First-principles data

compound  symmetry  case  theory  result
Na2LiRhH6  P-3m1  -  MACE-MPA-0 (machine-learned potential)  K_0 26 GPa
RuAsSe  #14  on the lattice of FeAsSe  HSE06  calculated direct gap E_g,dir 1.806 eV; orientationally averaged effective hole mass (harmonic average) 0.741 m_e